Simulation summary

According to PET-OMAD-S (machine-learned potential), Zn₃VN₃ (P6₃/mmc) has a B0 of 120 GPa. At the PET-MAD-S 1.6 (machine-learned potential) level, B₁₂PbGe (P4/mmm) shows a B0 of 150 GPa. According to EAM (force field), Ti₂Mo₉Cu (C2/m) has a B0 of 198 GPa. At the PET-OMat-S (machine-learned potential) level, Ti₂AlN₃ (C2/m) shows a B0 of 262 GPa. At the SevenNet-l3i5+D3(BJ) (machine-learned potential) level, ordered InTe₀.₂₅Se₀.₂₅S₀.₅ (P3m1) shows a B0 of 28 GPa. According to PET-OMat-S (machine-learned potential), Pt₂CoNiAl₄ (P4/mmm) has a B0 of 172 GPa. According to PET-OMat-S (machine-learned potential), In6AlAs4Sb3 (R3m) has a B0 of 43 GPa. At the PET-OMAD-S (machine-learned potential) level, Tl6Sb5Bi (P-4m2) (on the lattice of In6Sb5Bi) shows a B0 of 49 GPa. At the GGA-PBEsol level, AuGa2 (Fm-3m) shows a B0 of 87 GPa. At the r2SCAN+rVV10 level, ordered Mg₀.₅Zn₀.₅HfO₃ (R3) shows a B0 of 171 GPa. At the MACE-MPA-0+D3(BJ) (machine-learned potential) level, Mg4GeSiO8 (F-43m) (on the lattice of Mg4SnSiO8) shows a B0 of 130 GPa. At the r2SCAN meta-GGA level, Cr3Si-type Ta₃Si shows a B0 of 208 GPa. According to EAM (force field), Fe₂PtPd (P4/mmm) has a B0 of 190 GPa. According to MACE-MPA-0 (machine-learned potential), CuCo2Te4 (Fd-3m) has a B0 of 71 GPa. According to MACE-MPA-0 (machine-learned potential), YInOSe (R3m) has a B0 of 51 GPa. According to MACE-MPA-0 (machine-learned potential), YSc₂InN₄ (Pmmm) has a B0 of 179 GPa.